DFT results

Cs2HgSn intermetallic (I-4c2) by r²SCAN → calculated band gap E_g 0.00 eV
V2Sc5MgLiN8 (P2/m) by r²SCAN → largest atomic magnetic moment 1.30 μ_B, μ_0M 0.00 T, energy of the lowest non-ferromagnetic order relative to the ferromagnetic state -103 meV per magnetic atom
cubic K2SiH6 (Fm-3m) by r²SCAN → mean reaction energy for full H2 release 0.66 eV per molecule, relative mass loss Δm/m_0 on full H2 removal 5.38 %
copper(II) orthovanadate (P2_1/c) by r²SCAN+U → largest atomic magnetic moment 0.71 μ_B, μ_0M 0.00 T, energy of the lowest non-ferromagnetic order relative to the ferromagnetic state -8 meV per magnetic atom